Computed values

Calculations on a 2D sheet of Bi1 Sb1 Te3 [R3m] (1 ML) with PBE+D3(BJ) (remark: doubtful) yield a VBM depth below vacuum of 5.04 eV.
Calculations on the (11-20) surface plane of BeZnS₂ (beryllium zinc sulfide) [R3m] (5.4 Å thick layer) with PBE yield a VBM depth below vacuum of 6.26 eV.
With PBE0@PBE, we obtain for the (010) surface of Ga2AlP2As [Cm] (3.9 Å film) a VBM depth below vacuum of 6.42 eV.
With PBEsol, we obtain for a 2D sheet of Ge3 H1 (outermost H replaced by Br) a VBM depth below vacuum of 5.40 eV.